DFT results

According to WC, the orthorhombic BaAg5Zn2(010) surface in Immm (7.6 Å thick film) (remark: doubtful) has a DOS within ~0.2 eV of EF of 0.509 states/eV per atom.
At the r2SCAN level, the tetragonal MgY2Cu2(100) surface in P4/mbm (11.4 Å thick film) (remark: doubtful) shows a DOS within ~0.2 eV of EF of 0.787 states/eV per atom.